DFT results

crystal; space group; theory; magnetic moment per atom [μB/atom]
MgRe₂Al; P4mm, #99; r2SCAN; 0.0